DFT results

At the r2SCAN+rVV10 level, AuAlBr5 (C2/c) shows a calculated band gap with SOC of 0.00 eV.